the gas-phase ligand exchange SiCl4 + SiH2Cl2 → SiHCl3 + SiHCl3 was studied in ωB97X-D3(BJ), where its Si-Cl distance (reacting bond in the first reactant) equals 2.02 Å, its Si-Cl Mayer bond order (reacting bond in the first reactant) equals 1.25, its Hirshfeld charge on the Si in the first reactant equals 0.34 e, its Si-H distance (reacting bond in the second reactant) equals 1.47 Å, its Si-H Mayer bond order (reacting bond in the second reactant) equals 0.94 and its Hirshfeld charge on the Si in the second reactant equals 0.35 e.
Within ωB97X-D3(BJ), the SiH2Cl2 + (CH3)3CNH2 → SiH2ClNHC(CH3)3 + HCl TS (protolysis, gas phase) (singlet-state reaction) is found to have a Si-Cl distance (breaking bond) of 3.23 Å, a Si-Cl Mayer bond order (breaking bond) of 0.13, a H-N distance (breaking bond) of 1.21 Å, a H-N Mayer bond order (breaking bond) of 0.51, a Si-N distance (forming bond) of 1.79 Å and a Si-N Mayer bond order (forming bond) of 0.93.
Within ωB97X-D3(BJ), gaseous SiClBr2⁻ (singlet, anion of: dibromochlorosilyl radical) is found to have a Si-Cl distance of 2.173 Å, a Si-Br distance (center to ligand) of 2.364 Å, a Br-Si-Br angle of 97 degrees and a Br-Si-Cl angle of 97 degrees.
the transition state of the gas-phase reaction SiCl(CH3)3 + Si(OH)(OSiH3)3 → Si(OH)(CH3)3 + SiCl(OSiH3)3 (singlet path; second reactant: a molecular model of a lone silanol; surface modeled: silica) was studied in ωB97X-D3(BJ), where its Si-Cl distance (forming bond) equals 2.96 Å and its Si-Cl Mayer bond order (forming bond) equals 0.14.